At the r2SCAN meta-GGA level, SrYNiSe3 (space group C2/m) shows a net magnetic moment μ of 0.00 μ_B/atom. According to r2SCAN meta-GGA, LiV4S8 (space group C2/m) has a net magnetic moment μ of 0.38 μ_B/atom. According to r²SCAN+U, Fe1 O5 Sr2 Tl1 (space group #36) has a net magnetic moment μ of 0.00 μ_B/atom. At the r²SCAN+rVV10 level, K2 Se6 U1 Zr2 (space group #12) shows a net magnetic moment μ of 0.00 μ_B/atom.